Simulation summary

hydroxylated monoclinic HfO₂ (1̄11) facet with 2.3 terminal OH and 2.3 μ-OH groups per nm², surface Hf atom (bonded to 6 O, and to N of the adsorbate; 1.7 Å below the adsorbate-free surface's top heavy atom; one of 2 alike) beside the adsorbed product of the step O-Hf(NMe2)3* → O-Hf(NMe2)(NMeCH2)* + HNMe2 (earlier: Hf(NMe2)4 binds at O-H and loses NMe2 as HNMe2), coverage 0.76 per nm² by r2SCAN ΔSCF on r2SCAN+rVV10 geometries (remark: its lab check passed, but had no case like this; its calibration, in a metal, may not carry over; the product may have lower forms; less sure for a transition metal in a compound) => Hf 4f7/2 core-level binding energy (CLBE, from the surface's pre-adsorption vacuum level, aligned to one measured peak) 21.19 eV